Within GLLB-SC, ordered In0.5Ga0.5P0.75As0.25 [Pmm2, orthorhombic] is found to have a m_h* (harmonic average over directions) of 0.181 m0.
AlB4N5 [R3m, rhombohedral] was studied in PBEsol, where its m_h* (harmonic average over directions) equals 0.969 m0.
Ga5AlN6 [R3] was studied in PBE, where its m_h* (harmonic average over directions) equals 0.446 m0.
Within rev-vdW-DF2, ordered BaZr0.5Ti0.5O3 [I4/mmm, tetragonal] (constrained to the Ba2ZrPbO6 lattice) is found to have a m_h* (harmonic average over directions) of 1.224 m0.
Within PBEsol, RbLuO2 [R-3m] is found to have a m_h* (harmonic average over directions) of 0.918 m0.
Cd2ZnCl6 [C2/m, monoclinic] (under biaxial strain of +1.6% in the (010) plane) was studied in LDA (remark: doubtful), where its m_h* (harmonic average over directions) equals 1.838 m0.
CdGa2GeN4 [I-4, tetragonal] was studied in WC, where its m_h* (harmonic average over directions) equals 0.302 m0.
Within LDA, ordered W0.5Mo0.5Te2 [P-6m2, hexagonal] (remark: doubtful) is found to have a m_h* (harmonic average over directions) of 1.297 m0.